First-principles data

With r2SCAN+rVV10, we obtain for Cu5Se3 (space group No. 59) a ρ of 6.86 g/cc, an energy relative to the most stable decomposition products of 48 meV per atom, a cohesive energy E_c of 3.72 eV/atom and a density of states at the Fermi energy of 0.43 per eV per atom.

With r2SCAN+rVV10, we obtain for Sb5B24O2N22Br6F (space group No. 1) a ρ of 3.39 g/cc, an energy relative to the most stable decomposition products of 22 meV per atom and a cohesive energy E_c of 6.08 eV/atom.

With r2SCAN+rVV10, we obtain for Sn2PbHg3NaK5 (space group No. 12) a ρ of 5.19 g/cc, an energy relative to the most stable decomposition products of 38 meV per atom, a cohesive energy E_c of 1.77 eV/atom and a density of states at the Fermi energy of 0.04 per eV per atom.

With PBEsol, we obtain for CoSrSi (space group No. 129) a ρ of 4.42 g/cc, an energy relative to the most stable decomposition products of -30 meV per atom and a density of states at the Fermi energy of 0.53 per eV per atom.

Calculations on iron digermanide (FeGe2) (space group No. 47) with r2SCAN yield a ρ of 7.29 g/cc, a cohesive energy E_c of 4.00 eV/atom and a density of states at the Fermi energy of 0.32 per eV per atom. Measurements on FeGe2 (tetragonal, I4/mcm) find a density of 7.7 g/cm³.

With r2SCAN+rVV10, we obtain for ZnNi2MoP3 (space group No. 11) a ρ of 6.44 g/cc, an energy relative to the most stable decomposition products of 35 meV per atom, a cohesive energy E_c of 4.51 eV/atom and a density of states at the Fermi energy of 0.21 per eV per atom.

With r2SCAN, we obtain for PdBe (space group P213) a ρ of 8.33 g/cc, an energy relative to the most stable decomposition products of 121 meV per atom, a cohesive energy E_c of 4.40 eV/atom and a density of states at the Fermi energy of 0.31 per eV per atom. In experiments on PdBe (Pm-3m), the density is 8.54 g/cm³ (X-ray density).

With r2SCAN+U, we obtain for GaInFe3O6 (space group No. 1) a ρ of 5.58 g/cc and an energy relative to the most stable decomposition products of 43 meV per atom.